We ran r2SCAN+rVV10 on orthorhombic BaAuSb<sub>2</sub> (Cmcm) and found that its formation energy is -0.74 eV/atom.
When NbS (Cm) is calculated with r²SCAN, the formation energy is -1.06 eV/atom.
We ran r2SCAN+rVV10 on cubic Cs<sub>2</sub>InCmI<sub>6</sub> (Fm-3m) and found that its formation energy is -1.41 eV/atom.
We ran r2SCAN+rVV10 on orthorhombic In<sub>5</sub>SnBi<sub>2</sub> (Pbam) and found that its formation energy is 0.06 eV/atom.
We ran r²SCAN on monoclinic Os<sub>2</sub>As<sub>3</sub>P (Pm) and found that its formation energy is -0.35 eV/atom.
We ran r²SCAN on cubic Co<sub>4</sub>AlS<sub>8</sub> (F-43m) and found that its formation energy is -0.58 eV/atom.
When tetragonal Sr<sub>2</sub>NiPd<sub>3</sub>Ga<sub>4</sub> (P-4m2) is calculated with r²SCAN, the formation energy is -0.65 eV/atom.
When monoclinic LaCe<sub>2</sub>AcN<sub>4</sub> (P2/m) is calculated with r²SCAN, the formation energy is -1.54 eV/atom.
When rhombohedral YScTe<sub>2</sub> (R3m) is calculated with r2SCAN+rVV10, the formation energy is -1.45 eV/atom.
We ran r²SCAN on triclinic Cu<sub>7</sub>Zn<sub>4</sub>Ge (P-1) and found that its formation energy is -0.04 eV/atom.
When monoclinic MgPtZn<sub>3</sub> (P2<sub>1</sub>/m) is calculated with r²SCAN, the formation energy is -0.39 eV/atom.
We ran r²SCAN on rhombohedral Sc<sub>4</sub>Au<sub>3</sub>Ga (R-3m) and found that its formation energy is -0.81 eV/atom.
We ran r2SCAN+rVV10 on monoclinic Ta<sub>3</sub>MoS<sub>8</sub> (Cm) and found that its formation energy is -1.15 eV/atom.
We ran r²SCAN on hexagonal Y<sub>3</sub>RhIr<sub>2</sub>In<sub>3</sub> (P-62m) and found that its formation energy is -0.82 eV/atom.
We ran r²SCAN on Ag₅AuTe₃ (silver gold telluride) (C2/c) and found that its formation energy is -0.03 eV/atom.
We ran r²SCAN on orthorhombic W<sub>2</sub>RhPt<sub>5</sub> (Amm2) and found that its formation energy is -0.24 eV/atom.
We ran r2SCAN+U on monoclinic Li<sub>3</sub>TiF<sub>6</sub> and found that its formation energy is -3.39 eV/atom.
We ran r2SCAN+U on orthorhombic CaV<sub>2</sub>O<sub>4</sub> (Fddd) and found that its formation energy is -2.73 eV/atom.
When hexagonal Mn<sub>7</sub>P<sub>4</sub> (P-6m2) is calculated with r²SCAN, the formation energy is -0.53 eV/atom.
We ran r2SCAN+rVV10 on MnMoS4 (Cmm2) and found that its formation energy is -0.71 eV/atom.
We ran r²SCAN on tetragonal Er<sub>2</sub>Pd<sub>2</sub>In (P4/mbm) and found that its formation energy is -0.96 eV/atom.
When tetragonal BaCoAl<sub>6</sub> (P4/mmm) is calculated with r²SCAN, the formation energy is -0.21 eV/atom.
We ran r²SCAN on orthorhombic Pd<sub>2</sub>PtSn<sub>2</sub> (Cmc2<sub>1</sub>) and found that its formation energy is -0.48 eV/atom.
When B2 FeRh is calculated with r²SCAN, the formation energy is -0.23 eV/atom.
When LiSrTmCl6 (P-31c) is calculated with r2SCAN+rVV10, the formation energy is -2.64 eV/atom.
When triclinic In<sub>7</sub>SnBi<sub>2</sub> (P-1) is calculated with r2SCAN+rVV10, the formation energy is 0.02 eV/atom.
When LaZn2In2 (I4/mmm) is calculated with r²SCAN, the formation energy is -0.52 eV/atom.
When monoclinic Mg<sub>3</sub>ZrTi<sub>2</sub>N<sub>6</sub> (C2/m) is calculated with r²SCAN, the formation energy is -1.55 eV/atom.
We ran r²SCAN on orthorhombic Y<sub>3</sub>NiGa<sub>10</sub> (Pmmm) and found that its formation energy is -0.59 eV/atom.
When tetragonal Ba<sub>2</sub>CaCu<sub>2</sub>ZnO<sub>6</sub> (P4/mmm) is calculated with r2SCAN+U, the formation energy is -2.05 eV/atom.
We ran r2SCAN+rVV10 on Cs2Pu3S6 (C2/m) and found that its formation energy is -1.93 eV/atom.
When monoclinic C<sub>8</sub>H<sub>8</sub>Cd<sub>2</sub>N<sub>16</sub> (P2<sub>1</sub>/c) is calculated with r2SCAN+rVV10, the formation energy is 0.01 eV/atom.